[HSE] diamond cubic Si (Fd-3m), point defect P_Si (remark: a further charge may be stable; this method missed its lab check): highest stable charge state = 1 e, q_min (lowest stable charge state) = 0.00 e
[RPBE//rev-vdW-DF2] cyclo[C(O)CCHCH₂CCHCHCH₂]* → cyclo[CCCH₂CHCHCCH₂CH]* + O* on Rh(211): activation energy (E_a) relative to the adsorbed reactant state = 0.92 eV
[harmonic transition-state theory on rev-vdW-DF2] SiBrI* → SiBr* + I* on the Si/Ti-terminated C54-TiSi₂(131) surface (lattice parameters a < b < c) (remark: this method missed its lab check on barriers; a lower path, on which other bonds change too, may exist; the barrier may be far too high, as the path may not begin at the reactant's lowest pose; the path may not begin at the reactant's pose): base-10 logarithm of the per-site reverse rate constant in s⁻¹ at 300 °C and unit coverages = 6.1
[CCSD(T)//ωB97X-D3(BJ)] bimolecular gas-phase exchange PtCl₂(CO)₂ + BH₃ → PtHCl(CO)₂ + BH₂Cl (remark: not checked against measurements): enthalpy of reaction at 298 K = -76.4 kJ mol⁻¹
[HSE06-D3//r²SCAN+rVV10] α-cristobalite SiO₂(101) (4.9 single silanols per nm²) with adsorbed N₂, non-dissociative adsorption, θ = 0.61 nm⁻² (remark: the same calculation in r2SCAN+rVV10 missed its lab check): ΔE_ads (negative means binding) = -0.18 eV
[a collision-limit estimate on ωB97M-V//PBE0-D3(BJ)] gas-phase reaction Pd(nacnac)2 → Pd(nacnac) + nacnac, nacnac: N,N'-dimethyl-2,4-pentanediiminato (remark: not checked against measurements): log10 of the upper-bound first-order rate constant (s⁻¹) in the high-pressure limit at 200 °C = -9.0, log10 of the upper-bound first-order rate constant (s⁻¹) in the high-pressure limit at 300 °C = -3.4, log10 of the upper-bound first-order rate constant (s⁻¹) in the high-pressure limit at 400 °C = 0.5
[rev-vdW-DF2 with HSE06 band edges] Hf1 O2 (P4₂/nmc), point defect Sc_Hf, chemical potentials referenced to the elemental phases (remark: not checked against measurements): midgap formation energy = 0.42 eV, equilibrium charge state for a mid-gap Fermi level = -1 e
[transition-state theory on optB88-vdW//r²SCAN+rVV10] bare Cu(111), reaction [C2H5O]* + Hf(OtBu)4 → OtBu* + [C2H5O]Hf(OtBu)3 (Hf(OtBu)4 = tetrakis(tert-butoxo)hafnium) at a full inhibitor layer of ethanol (bound by EtOH → C2H5O* + ½ H2; 4.7 per nm²), 1.48 nm² cell, gas at 10 Pa (remark: not checked against measurements; a surface atom is drawn up, over an unknown barrier; no saddle was found; the products lie above the transition state; with estimated vibrations): log10 of the site-normalised net rate (s⁻¹) at 150 °C, parallel reactions not considered = -10.3, log10 of the site-normalised net rate (s⁻¹) at 250 °C, parallel reactions not considered = -8.1, log10 of the site-normalised net rate (s⁻¹) at 350 °C, parallel reactions not considered = -6.5
[HSE] magnesium- and zirconium-codoped wurtzite Al₀.₇₅Sc₀.₂₅N, with 4.17% and 4.17% of cation sites occupied, respectively, zero external stress, random alloy modelled by one Al₃₂Sc₁₂Zr₂Mg₂N₄₈ SQS: ε_⊥(0) relative to c at fixed strain = 9.24, ε_33^S (static) = 12.74
[PBE0-D3(BJ)] gas-phase reaction SiCl4 + NH3 → SiCl3(NH2) + HCl (remark: not checked against measurements; the barrier from the reactants' complex may be much higher): H_TS − ΣH(separated reactants) at 298 K, one step = 63.3 kJ mol⁻¹, activation entropy ΔS‡ at 298 K and 1 bar, elementary step, referenced to the isolated reactants = -139 J/(mol K)
[transition-state theory on HSE06-D3(BJ)//r²SCAN+rVV10] amorphous Si₃N₄ slab terminated by F (4.3 per nm²) and NH (4.3 per nm²), reaction N-H* + HfCp(NMe2)3 → N-Hf(C5H5)(NMe2)2* + HNMe2 (HfCp(NMe2)3 = (cyclopentadienyl)tris(dimethylamido)hafnium), in-plane cell area 1.16 nm², pressure of the gas 10 Pa (remark: r2SCAN+rVV10 missed its lab check on sticking probabilities; crowded by its periodic images; its edge-sharing tetrahedra may be unusually reactive; one patch of a glass that a learned potential made; other bonds change too; the adsorbed molecule has a nearly broken bond; the slab has a lower form): log10 of the site-normalised net rate (s⁻¹) at 150 °C, parallel reactions not considered = 0.1, log10 of the site-normalised net rate (s⁻¹) at 250 °C, parallel reactions not considered = -1.1, log10 of the site-normalised net rate (s⁻¹) at 350 °C, parallel reactions not considered = -1.8, log10 of the site-normalised net rate (s⁻¹) at 450 °C, parallel reactions not considered = -2.4
[PBEsol + Landauer transport] Σ17 (410)[001] symmetric tilt grain boundary in rock-salt TiN (remark: the same calculation in r2SCAN missed its lab check on pure metals' clean boundaries): RA = 2.61 fΩ m², mean reflection coefficient for electrons = 75.3 %, area-normalised Landauer conductance, G/A = 0.2882 ×10¹⁵ S/m²